orthorhombic VRuIr₂O₈ (vanadium ruthenium iridium oxide) (space group #71) by HSE -> average DOS within approximately ±0.4 eV of the Fermi level 0.143 states/eV per atom, spin polarisation in the vicinity of the Fermi level 87.95 %, largest atomic spin magnetic moment 1.114 μ_B
orthorhombic Hf₂ZrTiN₂ (hafnium zirconium titanium nitride) (space group #38) by PBEsol+SOC -> average DOS within approximately ±0.4 eV of the Fermi level 0.487 states/eV per atom
TiO3 (space group R-3c), on the lattice of IrO3 by HSE -> average DOS within approximately ±0.4 eV of the Fermi level 0.170 states/eV per atom, spin polarisation in the vicinity of the Fermi level -100 %, largest atomic spin magnetic moment 0.690 μ_B
monoclinic TaWB₂ (tantalum tungsten boride) (space group #5) by HSE -> average DOS within approximately ±0.4 eV of the Fermi level 0.273 states/eV per atom, frequency of the highest optical mode at Γ in the computed cell 683.9 1/cm